Computed values

Formula & Symmetry & Theory & Result \\
\hline
Co4Ni & Immm & DFT (r2SCAN) & interband ε2 (0.5 eV) 83; interband ε2 (0.75 eV) 50; interband ε2 (1 eV) 30; interband ε2 (1.25 eV) 24; interband ε2 (1.5 eV) 22; interband ε2 (2 eV) 19 \\
Ta2Pd3Pt2 & C2/m & DFT (r2SCAN) & interband ε2 (3 eV) 28; interband ε2 (5 eV) 11 \\
Y4AuSeS2 & P2/m & DFT (r2SCAN) & interband ε2 (0.5 eV) 38; interband ε2 (0.75 eV) 30; interband ε2 (1 eV) 26; interband ε2 (1.25 eV) 17; interband ε2 (1.5 eV) 13; interband ε2 (2 eV) 9.4 \\
LaYSeS & R3m & DFT (r2SCAN) & interband ε2 (3 eV) 2.4; interband ε2 (5 eV) 5.3 \\
KHf4CN4 & R-3m & DFT (r2SCAN) & interband ε2 (0.5 eV) 0.00; interband ε2 (0.75 eV) 0.00; interband ε2 (1 eV) 0.01; interband ε2 (1.25 eV) 1.7; interband ε2 (1.5 eV) 10; interband ε2 (2 eV) 4.1 \\
Sr9Tl4H & I4/m & DFT (r2SCAN) & interband ε2 (3 eV) 6.5; interband ε2 (5 eV) 3.6 \\
CeTe & Fm-3m & r2SCAN+rVV10 & interband ε2 (3 eV) 1.9; interband ε2 (5 eV) 8.8 \\
Y2AuAl2 & P4/mbm & DFT (r2SCAN) & interband ε2 (0.5 eV) 53; interband ε2 (0.75 eV) 29; interband ε2 (1 eV) 18; interband ε2 (1.25 eV) 18; interband ε2 (1.5 eV) 22; interband ε2 (2 eV) 20 \\